DFT results

r2SCAN + SOC run on K2Cu2GeS4 (P2/c) finished: intrinsic conductivity per unit relaxation time (σ/τ) along the best-conducting principal axis at T = 900 K = 0.00033 ×10¹⁸ per Ω m s, σ/τ (no doping, second principal direction, T = 900 K) = 0.00029 ×10¹⁸ per Ω m s, undoped σ/τ along the least conducting axis at 900 K = 0.00018 ×10¹⁸ per Ω m s
r2SCAN + SOC run on Ca2VN3 (C2/c) finished: intrinsic electrical conductivity divided by the relaxation time at 900 K = 5.1e-05 ×10¹⁸ per Ω m s
r2SCAN + SOC run on AgHgSBr (Pmma) finished: undoped electrical conductivity over relaxation time along the a axis at 900 K = 0.00057 ×10¹⁸ per Ω m s, ratio of b-axis electrical conductivity to relaxation time at 900 K without doping = 0.00040 ×10¹⁸ per Ω m s, intrinsic c-axis conductivity per unit relaxation time (σc/τ) at T = 900 K = 0.00041 ×10¹⁸ per Ω m s
r2SCAN + SOC run on Sr2ScAlSe5 (Cmc21) finished: intrinsic electrical conductivity divided by the relaxation time at 900 K = 8.5e-05 ×10¹⁸ per Ω m s
r2SCAN + SOC run on YPSe3S (P-1) finished: intrinsic conductivity per unit relaxation time (σ/τ) along the best-conducting principal axis at T = 900 K = 0.00031 ×10¹⁸ per Ω m s, σ/τ (no doping, second principal direction, T = 900 K) = 0.00012 ×10¹⁸ per Ω m s, undoped σ/τ along the least conducting axis at 900 K = 5.5e-05 ×10¹⁸ per Ω m s
HSE06 + SOC run on CaAg2GeSe4 (I222) finished: intrinsic electrical conductivity divided by the relaxation time at room temperature = 4.8e-06 ×10¹⁸ per Ω m s, intrinsic electrical conductivity divided by the relaxation time at 600 K = 0.0062 ×10¹⁸ per Ω m s, intrinsic electrical conductivity divided by the relaxation time at 900 K = 0.091 ×10¹⁸ per Ω m s
HSE06 + SOC run on Sn3As2S6 (P-3) finished: undoped electrical conductivity over relaxation time along the a axis at 600 K = 0.0056 ×10¹⁸ per Ω m s, undoped electrical conductivity over relaxation time along the a axis at 900 K = 0.11 ×10¹⁸ per Ω m s, intrinsic c-axis conductivity per unit relaxation time (σc/τ) at T = 600 K = 0.0051 ×10¹⁸ per Ω m s, intrinsic c-axis conductivity per unit relaxation time (σc/τ) at T = 900 K = 0.11 ×10¹⁸ per Ω m s
r2SCAN + SOC run on Sr2PdO3 (Immm) (remark: The undoped crystal's own electrons and holes change the coefficient by 10 μV/K or more up to 10¹⁹ per cm³ at 600 K and up to 10²⁰ at 900 K, and the second set's often at heavier doping and lower temperature too. Those values, of which some even have their sign reversed, hang on the gap, and on giving electrons and holes the same relaxation time. r2SCAN usually makes a gap too narrow. HSE06 gives these bands a gap of 2.03 eV) finished: intrinsic c-axis conductivity per unit relaxation time (σc/τ) at room temperature = 6.9e-06 ×10¹⁸ per Ω m s, intrinsic c-axis conductivity per unit relaxation time (σc/τ) at T = 600 K = 0.0023 ×10¹⁸ per Ω m s, intrinsic c-axis conductivity per unit relaxation time (σc/τ) at T = 900 K = 0.017 ×10¹⁸ per Ω m s
r2SCAN + SOC run on Hf2ZrPd4Sb4 (I-42m) (remark: The undoped crystal's own electrons and holes change the coefficient by 10 μV/K or more up to 10¹⁹ per cm³ at 900 K, and the second set's often at heavier doping and lower temperature too. Those values hang on the gap, and on giving electrons and holes the same relaxation time. HSE06 gives these bands a gap of 0.93 eV) finished: undoped electrical conductivity over relaxation time along the a axis at 600 K = 0.0040 ×10¹⁸ per Ω m s, undoped electrical conductivity over relaxation time along the a axis at 900 K = 0.12 ×10¹⁸ per Ω m s, intrinsic c-axis conductivity per unit relaxation time (σc/τ) at T = 600 K = 0.0045 ×10¹⁸ per Ω m s, intrinsic c-axis conductivity per unit relaxation time (σc/τ) at T = 900 K = 0.12 ×10¹⁸ per Ω m s
HSE06 + SOC run on Y3Au3Sb4 (I-43d) finished: intrinsic electrical conductivity divided by the relaxation time at 600 K = 0.0025 ×10¹⁸ per Ω m s, intrinsic electrical conductivity divided by the relaxation time at 900 K = 0.074 ×10¹⁸ per Ω m s
r2SCAN + SOC run on Bi2Te3 (C2/m) (remark: The undoped crystal's own electrons and holes change the coefficient by 10 μV/K or more up to 10¹⁹ per cm³ at 300 K, up to 10²⁰ at 600 K and up to 10²⁰ at 900 K, and the second set's often at heavier doping and lower temperature too. Those values, of which some even have their sign reversed, hang on the gap, and on giving electrons and holes the same relaxation time. r2SCAN usually makes a gap too narrow. HSE06 gives these bands a gap of 0.13 eV) finished: undoped σ/τ along the least conducting axis at room temperature = 0.55 ×10¹⁸ per Ω m s, undoped σ/τ along the least conducting axis at 600 K = 2.5 ×10¹⁸ per Ω m s, undoped σ/τ along the least conducting axis at 900 K = 5.2 ×10¹⁸ per Ω m s
HSE06 + SOC run on MoAlB MAB phase finished: intrinsic c-axis conductivity per unit relaxation time (σc/τ) at room temperature = 190 ×10¹⁸ per Ω m s, intrinsic c-axis conductivity per unit relaxation time (σc/τ) at T = 600 K = 190 ×10¹⁸ per Ω m s, intrinsic c-axis conductivity per unit relaxation time (σc/τ) at T = 900 K = 190 ×10¹⁸ per Ω m s
r2SCAN + SOC run on Cu3ScS3 (R-3) (remark: The undoped crystal's own electrons and holes change the coefficient by 10 μV/K or more up to 10¹⁸ per cm³ at 900 K, and the second set's often at heavier doping and lower temperature too. Those values hang on the gap, and on giving electrons and holes the same relaxation time. r2SCAN usually makes a gap too narrow. HSE06 gives these bands a gap of 1.95 eV) finished: intrinsic electrical conductivity divided by the relaxation time at 600 K = 0.00012 ×10¹⁸ per Ω m s, intrinsic electrical conductivity divided by the relaxation time at 900 K = 0.011 ×10¹⁸ per Ω m s
HSE06 + SOC run on ordered GaSb0.5P0.5 (P-4m2) finished: undoped electrical conductivity over relaxation time along the a axis at 600 K = 0.0028 ×10¹⁸ per Ω m s, undoped electrical conductivity over relaxation time along the a axis at 900 K = 0.057 ×10¹⁸ per Ω m s, intrinsic c-axis conductivity per unit relaxation time (σc/τ) at T = 600 K = 0.0021 ×10¹⁸ per Ω m s, intrinsic c-axis conductivity per unit relaxation time (σc/τ) at T = 900 K = 0.043 ×10¹⁸ per Ω m s
r2SCAN + SOC run on BaVN2 (Cmce) (remark: The undoped crystal's own electrons and holes change the coefficient by 10 μV/K or more up to 10¹⁸ per cm³ at 300 K, up to 10²⁰ at 600 K and up to 10²¹ at 900 K, and the second set's often at heavier doping and lower temperature too. Those values, of which some even have their sign reversed, hang on the gap, and on giving electrons and holes the same relaxation time. r2SCAN usually makes a gap too narrow) finished: intrinsic c-axis conductivity per unit relaxation time (σc/τ) at room temperature = 0.0057 ×10¹⁸ per Ω m s, intrinsic c-axis conductivity per unit relaxation time (σc/τ) at T = 600 K = 0.29 ×10¹⁸ per Ω m s, intrinsic c-axis conductivity per unit relaxation time (σc/τ) at T = 900 K = 1.2 ×10¹⁸ per Ω m s
r2SCAN + SOC run on HfCu2P2 (P-3m1) (remark: The undoped crystal's own electrons and holes change the coefficient by 10 μV/K or more up to 10²¹ per cm³ at 300 K, up to 10²¹ at 600 K and up to 10²¹ at 900 K, and the second set's often at heavier doping and lower temperature too. Those values, of which some even have their sign reversed, hang on the overlap, and on giving electrons and holes the same relaxation time. r2SCAN can close a real gap) finished: intrinsic electrical conductivity divided by the relaxation time at room temperature = 130 ×10¹⁸ per Ω m s, intrinsic electrical conductivity divided by the relaxation time at 600 K = 130 ×10¹⁸ per Ω m s, intrinsic electrical conductivity divided by the relaxation time at 900 K = 140 ×10¹⁸ per Ω m s